Calculated properties

formula; symmetry; method; unscreened intraband plasma energy [eV]; lowest of the three principal unscreened plasma energies [eV]; lowest plasmon frequency [eV]; plasmonic figure of merit −ε′/ε″ at 633 nm; αs (opaque sample) [%]; fraction of daylight transmitted by a 10-nm-thick film [%]
Y2CuAuAl6 intermetallic; No. 99; r2SCAN; 4.28; 3.40; 14.12; 0.01; 40; 17